1. Si (Fd-3m), interstitial Hf at the 90° Shockley partial, Burgers vector 1/6⟨112⟩, line along ⟨110⟩, glide plane (111), core structure: glide set, with the double-period reconstruction, one defect per 15.4 Å of line: HSE06 on r2SCAN geometries (remark: the same calculation in r2SCAN missed its lab check) binding energy to the dislocation in charge state +1 (positive = attractive) 0.98 eV, binding energy to the dislocation in charge state +2 (positive = attractive) 0.99 eV, binding energy to the dislocation in charge state 0 (positive = attractive) 1.25 eV
2. GaAs (F-43m), Ge on Ga's site at the perfect screw dislocation, Burgers vector 1/2⟨110⟩, line along ⟨110⟩, core structure: glide set, reconstructed with a double period, one defect per 16.0 Å of line: HSE06 on r2SCAN geometries (remark: the same calculation in r2SCAN missed its lab check in Si) binding energy to the dislocation in charge state +1 (positive = attractive) 0.39 eV
3. GaP (F-43m), Ni on Ga's site at the P core of the 90° Shockley partial, Burgers vector 1/6⟨112⟩, line along ⟨110⟩, glide plane (111), core structure: glide set, with the double-period reconstruction, one defect per 15.4 Å of line: HSE06 on r2SCAN geometries (remark: the same calculation in r2SCAN missed its lab check in Si; includes the potential of a charged line, which depends on the cell) defect–dislocation binding energy at midgap EF, q = -2 at the core and q = -1 in the bulk, positive for attraction 1.06 eV, binding energy to the dislocation in charge state -1 (positive = attractive) 0.77 eV, binding energy to the dislocation in charge state -2 (positive = attractive) 1.58 eV
4. Nb (Im-3m), Sb_Nb at the 1/2⟨111⟩ edge dislocation, b = 1/2⟨111⟩, line direction ⟨112⟩, slip plane (110), defect spacing of 8.0 Å along the line: PBEsol (remark: the same calculation in r2SCAN missed its lab check in other metals) Eb to the dislocation, positive if attractive 0.09 eV
5. Ge (Fd-3m), As on Ge's site at the 90° Shockley partial, Burgers vector 1/6⟨112⟩, line along ⟨110⟩, glide plane (111), core structure: glide set, with the single-period reconstruction, one defect per 16.1 Å of line: r2SCAN (remark: this method missed its lab check in Si) Eb to the dislocation (Eb > 0 attractive), EF − E_VBM = 0.02 eV 0.23 eV, Eb to the dislocation (Eb > 0 attractive), EF − E_VBM = 0.25 eV 0.65 eV
6. BAs (F-43m), B-site P in the core of the 90° B-core Shockley partial, Burgers vector 1/6⟨112⟩, line along ⟨110⟩, glide plane (111), core structure: glide set, with the double-period reconstruction, one defect per 13.5 Å of line: dielectric-dependent r2SCAN hybrid on r2SCAN geometries (remark: the same calculation in r2SCAN missed its lab check in Si; includes the potential of a charged line, which depends on the cell) binding energy to the dislocation in charge state +2 (positive = attractive) 2.45 eV
7. AlAs (F-43m), Mg_Al substitutional defect at a 30° Shockley partial with As core, Burgers vector 1/6⟨112⟩, line along ⟨110⟩, glide plane (111), core structure: glide set, with its core atoms paired along the line, one defect per 16.1 Å of line: r2SCAN (remark: this method missed its lab check in Si; includes the potential of a charged line, which depends on the cell) binding energy to the dislocation in charge state -1 (positive = attractive) 0.56 eV
8. SiC (F-43m), interstitial H at the perfect screw dislocation, Burgers vector 1/2⟨110⟩, line along ⟨110⟩, core structure: glide set, reconstructed with a double period, one defect per 12.3 Å of line: HSE06 on r2SCAN geometries (remark: the same calculation in r2SCAN missed its lab check in Si) Eb to the dislocation (Eb > 0 attractive), EF − E_VBM = 0.49 eV 2.07 eV, Eb to the dislocation (Eb > 0 attractive), EF − E_VBM = 2.23 eV 1.91 eV
9. InP (F-43m), interstitial H at the In core of the Lomer edge dislocation, Burgers vector 1/2⟨110⟩, line along ⟨110⟩, glide plane (001), core structure: 5/7 ring, one defect per 16.7 Å of line: HSE06 on r2SCAN geometries (remark: the same calculation in r2SCAN missed its lab check in Si; includes the potential of a charged line, which depends on the cell; the crystal between the cell's cores is strongly sheared) Eb to the dislocation (Eb > 0 attractive), EF − E_VBM = 0.59 eV 1.19 eV, Eb to the dislocation (Eb > 0 attractive), EF − E_VBM = 0.91 eV 1.19 eV
10. GaSb (F-43m), Ga-site B in the core of the 90° Ga-core Shockley partial, Burgers vector 1/6⟨112⟩, line along ⟨110⟩, glide plane (111), core structure: glide set, with the double-period reconstruction, one defect per 17.3 Å of line: HSE06 on r2SCAN geometries (remark: the same calculation in r2SCAN missed its lab check in Si; an electronic state is unsure) Eb to the dislocation (Eb > 0 attractive), EF − E_VBM = 0.1 eV 0.46 eV, Eb to the dislocation (Eb > 0 attractive), EF − E_VBM = 0.68 eV 0.46 eV
11. Ta (Im-3m), substitutional Fe (Ta site) at the 1/2⟨111⟩ dislocation of screw character, b = 1/2⟨111⟩, line direction ⟨111⟩, defect spacing of 8.5 Å along the line: r2SCAN on PBEsol geometries (remark: this method missed its lab check; only the best place tried, as it's hardly bound or is repelled) Eb to the dislocation, positive if attractive 0.08 eV